First-principles data

With HSE06 on r2SCAN geometries, we obtain for an O atom (bonded to 3 In and 1 Ga; 3.36 Å from the defect) at an O vacancy holding one H (charge +1; as H on metal; the missing O was bonded to 3 In and 1 Ga; nearest metals Ga at 1.9 Å, In at 2.5 Å, In at 2.5 Å, In at 2.6 Å and Ga at 3.3 Å) in InGaZnO4 in a low-density amorphous state at 5.53 g/cm³ (remark: such values missed their lab check; a learned potential made the glass) a quadrupole coupling C_Q of ¹⁷O of -2.22 MHz.